Simulation summary

a single Cu adatom on Cu(110) under 3% of biaxial compression / transition-state theory on PBEsol with r²SCAN+rVV10's prefactor (remark: not checked against measurements; the prefactor is assumed, and may be tenfold off) / rate constant k_hop(25 °C) per path, easiest direction 1.7e+08 s⁻¹ / rate constant k_hop(100 °C) per path, easiest direction 1.3e+09 s⁻¹ / rate constant k_hop(250 °C) per path, easiest direction 1.3e+10 s⁻¹ / rate constant k_hop(400 °C) per path, easiest direction 4.7e+10 s⁻¹